First-principles data

Ti3Ni4P4 (Pm) was studied in r2SCAN meta-GGA, where its states at the Fermi level per eV per atom of its element (Ti 3d) equals 0.47, its states at the Fermi level per eV per atom of its element (Ni 3d) equals 0.20 and its states at the Fermi level per eV per atom of its element (P 3p) equals 0.064. intermetallic SrCaAu2Zn2 (No. 164) was studied in r2SCAN meta-GGA, where its daylight through a 10 nm film equals 37 %, its width of hyperbolic range equals 0.00 eV and its mean interband ε2 from 800 to 2500 nm equals 22. Within r2SCAN meta-GGA, intermetallic Hf2TaNb5 (No. 139) is found to have a states at the Fermi level of 1.42 per eV per atom. Within r2SCAN+rVV10, C4H5N2SCl (No. 63) is found to have an electrons per atom (filled shells, C 2p) of 2.5, a band centre from the valence band top (filled shells, C 2p) of -5.89 eV, an electrons per atom (filled shells, H 1s) of 0.6, a band centre from the valence band top (filled shells, H 1s) of -6.89 eV, an electrons per atom (filled shells, N 2p) of 3.3 and a band centre from the valence band top (filled shells, N 2p) of -6.78 eV.